Within r2SCAN, a neutral Ni vacancy (site 2 of 2) in Ni3AgAl4 (P4/mmm) (32-atom cell) is found to have a mean outward shift of the defect site's first shell of neighbours of -0.064 Å and a largest shift of a host atom of 0.100 Å.
A neutral Cd vacancy (site 3 of 8) in Cd8S4SeTe3 (P1) (32-atom cell) was studied in r2SCAN, where its mean outward shift of the defect site's first shell of neighbours equals -0.323 Å and its largest shift of a host atom equals 0.510 Å.
Within r2SCAN, a neutral Cd-on-Sn antisite in Cd3Sn3WO12 (R3, no. 146) (38-site supercell) is found to have a mean outward shift of the defect site's first shell of neighbours of 0.166 Å and a largest shift of a host atom of 0.373 Å.
Within r2SCAN, a neutral Ru vacancy in Ru2O5 (C2/m) (28-atom cell) is found to have a mean outward shift of the defect site's first shell of neighbours of 0.194 Å and a largest shift of a host atom of 0.498 Å.
Within PBEsol, a neutral As-on-Co antisite in CoAsS (Pmn21, no. 31) (24-site supercell) is found to have a mean outward shift of the defect site's first shell of neighbours of 0.185 Å and a largest shift of a host atom of 0.200 Å.
Within r2SCAN, a neutral Mg vacancy defect (site 1 of 3) in Mg3Cd2ZnSe6 (P3m1, no. 156) (48-site supercell) is found to have a mean outward shift of the defect site's first shell of neighbours of 0.000 Å and a largest shift of a host atom of 0.076 Å.
A neutral Co-on-Ni antisite in RhCo5Ni2 (Pmmn, no. 59) (32-site supercell) was studied in r2SCAN, where its mean outward shift of the defect site's first shell of neighbours equals 0.002 Å and its largest shift of a host atom equals 0.017 Å.
Within r2SCAN, a neutral H vacancy defect in CaMnAsH (P4/nmm, no. 129) (32-site supercell) is found to have a mean outward shift of the defect site's first shell of neighbours of 0.166 Å and a largest shift of a host atom of 0.168 Å.
A neutral Cd-on-Sb antisite in CdSnAsSb (I212121, no. 24) (32-site supercell) was studied in r2SCAN, where its mean outward shift of the defect site's first shell of neighbours equals 0.056 Å and its largest shift of a host atom equals 0.243 Å.
A neutral Ta vacancy defect (site 2 of 3) in ZrTa3Nb4 (P4/mmm, no. 123) (32-site supercell) was studied in r2SCAN, where its mean outward shift of the defect site's first shell of neighbours equals -0.179 Å and its largest shift of a host atom equals 0.241 Å.
Within r2SCAN, a neutral Ti vacancy (site 2 of 3) in Ti5MoCo4 (P4/mmm) (40-atom cell) is found to have a mean outward shift of the defect site's first shell of neighbours of -0.005 Å and a largest shift of a host atom of 0.275 Å.
Within r2SCAN, a neutral Y vacancy in tetragonal YOCl (P4/nmm) (24-atom cell) is found to have a mean outward shift of the defect site's first shell of neighbours of 0.139 Å and a largest shift of a host atom of 0.145 Å.